Simulation summary

Task: estimate the HSE06 on r2SCAN geometries result for a Ga atom (bonded to 4 O; 3.48 Å from the defect) at interstitial H (charge -1; as H on metal; nearest metals In at 1.9 Å, In at 2.2 Å, Ga at 2.6 Å, Ga at 2.6 Å and Zn at 2.8 Å) in a-InGaZnO$_{4}$ (remark: such values missed their lab check; a learned potential made the glass; usually not the lowest form at this charge).
Answer: quadrupole coupling C_Q of ⁷¹Ga 15.9 MHz